Measurements on ZnTe (F-43m) find a bulk modulus of 50 GPa. When ZnTe [F-43m] is calculated with PET-MAD-S 1.6+D3(BJ) (machine-learned potential), the bulk modulus B is 50 GPa.
When MnFe2Co2Ni7 [P-4m2] is calculated with vdW-DF-cx, the atomic volume is 10.7 Å3/atom.
We ran PET-OMat-S (machine-learned potential) on LiSbTe2 [R-3m] (remark: without LO-TO splitting) and found that its top zone-centre optical mode is 212 cm-1.
We ran SevenNet-l3i5 (machine-learned potential) on Ru₂Rh [Immm] and found that its atomic volume is 14.0 Å3/atom.
We ran EAM (force field) on CoAgCu₃ [I4mm] and found that its bulk modulus B is 115 GPa.
When GaAlO₃ [Cm] (under biaxial strain of -2% in the (001) plane) is calculated with MACE-MPA-0 (machine-learned potential), the strain energy per atom is 9.066 meV atom⁻¹ and the mean biaxial stress (tension positive) is -7.015 GPa.
When HgMnTe2 [P-4m2] (-1.5% biaxial strain in the (001) plane) is calculated with DFT (LDA), the atomic volume is 30.6 Å3/atom.
We ran DFT-PBE on Cd3Al2SiO8 [Cm] and found that its electron effective mass m* is 0.25 m0.